DFT results

[DFT (r2SCAN)] PtAg [R-3m], -0.5% biaxial strain in the (0001) plane: density of states within about 0.2 eV of the Fermi level = 0.597 states/eV per atom, mean Fermi velocity = 6.048 10⁵ m/s, energy relative to the unstrained cell = 0.803 meV/atom, mean in-plane stress, positive in tension = -1.655 GPa